With r2SCAN with HSE06 band edges, we obtain for a Ta interstitial in diamond-cubic Ge (optimal growth conditions for doping, Ta at -0.67 eV on a chemical-potential scale where the pure element is 0) (remark: an unsure finite-size correction; a lower state may be missing; not checked against measurements) a formation energy (E_F = E_g/2) of 4.89 eV.

With r2SCAN with HSE06 band edges, we obtain for a Ge dopant on a Zr site in ordered Hf0.5Zr0.5O2 (No. 2) (chemically ordered alloy, elemental reservoirs (Δμ_i = 0 for all species)) (remark: not checked against measurements) a formation energy (E_F = E_g/2) of 7.12 eV and an energetically most favorable charge state, Fermi level halfway between VBM and CBM of 0.00 e.